Na$_{2}$YBiTe$_{4}$ in No. 10; GW (G₀W₀@r2SCAN); calculated E$_{g}$ (direct): 2.334 eV